DFT results

Formula & Space group & Theory & Remark & Highest phonon wavenumber at q = 0 (without LO–TO splitting) [cm-1] \\
\hline
KLiIn$_2$Se$_4$ & I$\bar{4}$ & PET-OMat-S (machine-learned potential) & doubtful: it relaxed to a cell whose proportions differ from the given one's by over 8%; without LO-TO splitting & 218 \\